First-principles data

1. bixbyite In2O3 (#206), oxygen self-interstitial neighboring a molybdenum substitutional on indium, charge 0, spin 1/2, on the In site with 6 O at a mean 2.19 Å, about C1 symmetry, nucleus: In with 6 O at 2.13 to 2.31 Å, 3.31 Å from the atom with the most spin: HSE06 (remark: the isotropic part lacks core polarization) indium-115 isotropic HFC constant 199 MHz, ¹¹⁵In dipolar hyperfine coupling T (A∥ = A_iso + 2T) 4.77 MHz
2. zinc blende InP (#216), phosphorus vacancy neighboring a magnesium substitutional on indium, charge +1, spin 1/2, about C3v symmetry, nucleus: In with 4 P at 2.55 to 2.59 Å, 4.03 Å from the atom with the most spin, mean of 3 alike: PBEsol on HSE06 geometries (remark: this charge is never the stable one; the isotropic part lacks core polarization) indium-115 isotropic HFC constant 29.3 MHz, ¹¹⁵In dipolar hyperfine coupling T (A∥ = A_iso + 2T) 2.69 MHz